orthorhombic Al$_{3}$Zn$_{3}$Ta$_{2}$ (space group Pmmm) | r²SCAN | mean Bader charge (Ta): -0.20 e | mean Bader charge (Zn): -0.52 e | mean Bader charge (Al): 0.66 e
ZrNi2Pt (space group I-4m2) | r²SCAN | states at Fermi level with spin-orbit coupling: 0.49 per eV per atom | cohesive energy with spin-orbit coupling: 5.59 eV/atom
orthorhombic MgRbCs$_{2}$F$_{5}$ (space group Immm) | r²SCAN | mean Bader charge (Cs): 0.89 e | mean Bader charge (Rb): 0.91 e | mean Bader charge (Mg): 1.79 e | mean Bader charge (F): -0.89 e
Mn2PdN (space group Pmmn) | r²SCAN | states at the Fermi level: 0.28 per eV per atom